compound; symmetry; method; remark; net magnetic moment μ [μB per atom]
BiB4N4; P-3; vdW-DF3-opt2; -; 0.00
Ca2TiTcO6; P21/c; r2SCAN; -; 0.00
Cr6Ga2GeCN2; R-3m; r2SCAN; the magnetic order is undecided; 0.00
Mg6FeRu3; R32; r2SCAN; -; 0.00
PtSi3; Im-3; r2SCAN; -; 0.00
Ac2Co3O9; I23; r2SCAN; -; 0.21
Zn5CN2; P2_1; r²SCAN+rVV10; -; 0.00
LaYNiS5; Pmc2_1; r²SCAN+rVV10; -; 0.00
Nb2S; P4/nmm; r2SCAN; -; 0.00
HfCuAg2; P4/nmm; r2SCAN; the magnetic order is undecided; 0.02
CeCoInCl6; Pc; r²SCAN+U; -; 0.00
HfMnB4; P6/mmm; r2SCAN; -; 0.00
Mn3SiB; Pm-3m; r2SCAN; -; 1.93
Ta4V13Cr3B16; I4/m; r2SCAN; -; 0.00
AlPO4; P-6m2; r2SCAN; -; 0.00
Sr4SnO5; Cm; r2SCAN; -; 0.00
HgCd4S5; I-4; r²SCAN+rVV10; -; 0.00
ZrTi2Ni3As; Pmmn; r2SCAN; the magnetic order is undecided; 0.13
GeTc2O6; Pbcn; HSE06; -; 0.00
VSb3S6; P2_1/m; r²SCAN+rVV10; the magnetic order is undecided; 0.20
TaV4Mn; F-43m; r2SCAN; -; 0.12
Ba2Sr6Ti5Re3O24; R-3; r²SCAN+U; the magnetic order is undecided; 0.07
Cs2CuGaAt6; Cm; r²SCAN+rVV10; -; 0.00
Ga9As8N; P1; r2SCAN; -; 0.00
SrCa2BiN3; Cmm2; r2SCAN; the magnetic order is undecided; 0.01
LiSi2N3; Cmc2_1; r2SCAN; -; 0.00
MoMn3AlAs4; Pmn2_1; r²SCAN+rVV10; -; 1.21
Cr(NH3)4ICl2; C2/m; r²SCAN+rVV10; -; 0.00
Rh3F4; Cmmm; r2SCAN; -; 0.00
Na2Mn(SeO4)2·2H2O; P2_1/c; r²SCAN+U; -; 0.00
Lu2Cr6MoN9; R-3; HSE06; -; 0.00
NaFe3Pt2O9; P6_3/mcm; r²SCAN+U; -; 0.33